Computed values

gaseous AlCl2(SH), name: dichloro(sulfanyl)aluminium
functional: binary-encounter-Bethe (BEB) theory on G0W0 levels//ωB97X-D3(BJ)
remark: not checked against measurements
electron energy at the peak of the ionization cross section: 64 eV

gaseous AlMe(OEt), name: ethoxo(methyl)aluminium
functional: binary-encounter-Bethe (BEB) theory on G0W0 levels//ωB97X-D3(BJ)
remark: not checked against measurements
electron energy at the peak of the ionization cross section: 70 eV

gaseous C5Me5H, name: pentamethylcyclopentadiene
functional: binary-encounter-Bethe (BEB) theory on G0W0 levels//ωB97X-D3(BJ)
remark: not checked against measurements
electron energy at the peak of the ionization cross section: 71 eV

gaseous Si(NMe2)3(OiPr), name: tris(dimethylamino)(isopropoxy)silane
functional: binary-encounter-Bethe (BEB) theory on G0W0 levels//ωB97X-D3(BJ)
remark: not checked against measurements
electron energy at the peak of the ionization cross section: 74 eV

gaseous PHF2, name: difluorophosphine
functional: binary-encounter-Bethe (BEB) theory on G0W0 levels//ωB97X-D3(BJ)
remark: not checked against measurements
electron energy at the peak of the ionization cross section: 96 eV

gaseous CI, name: iodomethylidyne radical
functional: binary-encounter-Bethe (BEB) theory on G0W0 levels//ωB97X-D3(BJ)
remark: not checked against measurements
electron energy at the peak of the ionization cross section: 60 eV

gaseous Se(NH2)(NHtBu), name: amido(tert-butylamido)selenium
functional: binary-encounter-Bethe (BEB) theory on Hartree-Fock orbitals with an ωB97M-V threshold
remark: not checked against measurements
electron energy at the peak of the ionization cross section: 74 eV

gaseous SiMe3(SH), name: trimethyl(sulfanyl)silane
functional: binary-encounter-Bethe (BEB) theory on G0W0 levels//ωB97X-D3(BJ)
remark: not checked against measurements
electron energy at the peak of the ionization cross section: 66 eV